When Mg2 Pb1 Se4 Sn1 [No. 25] is calculated with DD-r2SCANH, the calculated band gap is 1.35 eV.
We ran DFT-HSE06 on Ba2CdH6 [P-3m1] (on the lattice of Ba2MgH6) and found that its calculated band gap is 2.36 eV.